Simulation summary

At the PBEsol level, rhombohedral Al3CuNb2 (space group R-3m) (remark: without LO-TO splitting) shows a highest zone-center phonon of 541 cm-1.
According to PET-MAD-S 1.6 (machine-learned potential), Ti2Au4Cd3 (space group P-3m1) (remark: without LO-TO splitting) has a highest zone-center phonon of 174 cm-1.